Computed values

| crystal | space group | method | result |
|---|---|---|---|
| Hf₃Pd₄Si₄ | Immm | r²SCAN | net moment 0.00 μB/atom |
| Cs₄Ti₃S₁₄ | C2/c | Boltzmann transport at a constant relaxation time (r2SCAN's bands fitted to HSE06's, with spin-orbit coupling) | conductivity mass with 10²¹ holes per cm³ at 600 K 3.67 mₑ; Seebeck coefficient with 10²¹ holes per cm³ at 600 K from the bands alone 62 μV/K; ratio of the best axis's peak power factor with electrons at 600 K to the worst axis's at that doping 70.7; ratio of the best axis's peak power factor with holes at 600 K to the worst axis's at that doping 20.3; complexity factor with 10²¹ electrons per cm³ at 600 K 0.2; complexity factor with 10²¹ holes per cm³ at 600 K 0.2 |